Calculated properties

| compound | symmetry | case | method | result | observed |
|---|---|---|---|---|---|
| Li2BaTiO4 | I-42m | +0.75% uniaxial strain along [001] | HSE06+BSE | ground-state direct-exciton binding energy 1.600 eV; E_opt (first bright exciton) 4.910 eV; 589 nm refractive index with excitonic contributions included 2.020 | - |
| SrSnN2O8 | C2/m | - | G0W0+BSE | ground-state direct-exciton binding energy 0.962 eV; 589 nm refractive index with excitonic contributions included 1.809 | - |
| thallium hexafluoroantimonate | C2/m | +0.5% biaxial strain in the (001) plane | HSE06+BSE | ground-state direct-exciton binding energy 2.438 eV; E_opt (first bright exciton) 3.553 eV; 589 nm refractive index with excitonic contributions included 1.719 | - |
| titania(B) | C2/m | +1.5% uniaxial strain along [001] | HSE06+BSE | ground-state direct-exciton binding energy 0.530 eV; E_opt (first bright exciton) 4.031 eV; 589 nm refractive index with excitonic contributions included 2.452 | unstrained TiO2 (anatase, I41/amd): refractive index 2.49 (at 589 nm, bulk); unstrained TiO2 (rutile, P42/mnm): exciton binding energy 4 meV |
| 1T-hafnium disulphide | - | -0.75% biaxial strain in the (0001) plane | G0W0+BSE | ground-state direct-exciton binding energy 0.233 eV; E_opt (first bright exciton) 2.787 eV; 589 nm refractive index with excitonic contributions included 3.270 | unstrained HfS2 (P-3m1): refractive index 2.49 |
| In2IClBr4 | P1 | - | G0W0+BSE | ground-state direct-exciton binding energy 0.974 eV; 589 nm refractive index with excitonic contributions included 2.120 | - |
| SrHfO3 | Cmcm | - | HSE06+BSE | ground-state direct-exciton binding energy 0.449 eV; 589 nm refractive index with excitonic contributions included 2.101 | - |
| PS | C2/c | at 1 GPa | HSE06+BSE | ground-state direct-exciton binding energy 0.493 eV; E_opt (first bright exciton) 2.442 eV | - |
| rock salt quicklime | - | +2% biaxial strain in the (110) plane | HSE06+BSE | ground-state direct-exciton binding energy 0.489 eV; E_opt (first bright exciton) 5.071 eV; 589 nm refractive index with excitonic contributions included 2.024 | unstrained CaO (Fm-3m): refractive index 1.837 (single crystal, at 589 nm, 298 K) |
| MgHgO2 | R-3m | - | G0W0+BSE | ground-state direct-exciton binding energy 0.694 eV; 589 nm refractive index with excitonic contributions included 2.495 | - |
| MgNiO2 | Pmmm | -4.5% uniaxial strain along [001], other dimensions held | HSE06+BSE | ground-state direct-exciton binding energy 3.423 eV | - |
| germanium(IV) fluoride | I-43m | at 1 GPa | HSE06+BSE | ground-state direct-exciton binding energy 3.324 eV; E_opt (first bright exciton) 5.671 eV; 589 nm refractive index with excitonic contributions included 1.445 | - |
| SbInF6 | R-3 | - | G0W0+BSE | ground-state direct-exciton binding energy 1.060 eV; E_opt (first bright exciton) 4.888 eV; 589 nm refractive index with excitonic contributions included 1.708 | - |
| Ag3SO4F | P-43m | - | HSE06+BSE | ground-state direct-exciton binding energy 0.871 eV; 589 nm refractive index with excitonic contributions included 1.852 | - |
| Cs2KCuF6 | Fm-3m | -2.4% biaxial strain in the (111) plane | G0W0+BSE | ground-state direct-exciton binding energy 4.900 eV; E_opt (first bright exciton) 4.774 eV | - |
| MgP2O6 | P-31m | - | HSE06+BSE | ground-state direct-exciton binding energy 0.679 eV; E_opt (first bright exciton) 7.969 eV; 589 nm refractive index with excitonic contributions included 1.776 | MgP2O6 (amorphous): refractive index 1.4974 (at 546.1 nm) |